Q: What does DFT-r2SCAN give for N substituting for O neighboring a H interstitial (N_O–H_i) in α-SnO (charge 0, C1 but nearly Cs symmetry, local vibrational mode: the highest of 4, mainly a stretch of N-H)?
A: The anharmonic fundamental frequency in the independent-mode approximation is 3109 1/cm, the ν_anh(0→2) is 6017 1/cm, the anharmonic fundamental frequency with H replaced by D is 2309 1/cm, the anharmonic isotopic frequency ratio ν_H/ν_D is 1.346 and the (ν_anh − ν_harm)/ν_harm is -5.7 %.